DFT results

| Compound | Case | Functional | Remark | Result |
|---|---|---|---|---|
| anatase TiO2 | N_O–N_O pair, charge +2, Ci but nearly C2h symmetry | HSE06 at r²SCAN's lattice | - | nitrogen–nitrogen bond distance in the defect centre 1.223 Å |
| bare Cu(100) slab | N atom (bonded to N and O, and to Cu of the surface) of intact adsorbed N2O, coverage 0.99 per nm² | r²SCAN+rVV10 | at best metastable, as a reacted form is lower | d(N–N) 1.26 Å; bond length d(N-O) 1.32 Å; N–Cu bond length to the surface 2.02 Å; z − z(top heavy atom of the adsorbate-free surface) 1.7 Å |
| rhombohedral perovskite AlLaO3 | N_O–N_O pair, charge +3, C1 symmetry | PBEsol at r²SCAN's lattice | - | nitrogen–nitrogen bond distance in the defect centre 1.194 Å |
| clean AlN(10-10) slab | surface N atom (bonded to N and 4 Al; 0.9 Å below the adsorbate-free surface's top heavy atom) beside reacted F2 (split into 2 × F (on Al)), coverage 1.08 per nm² | r²SCAN+rVV10 | other products may be lower | d(N–N) 1.74 Å; minimum N–Al bond length 1.88 Å; distance from N to its farthest bonded Al neighbor 1.97 Å |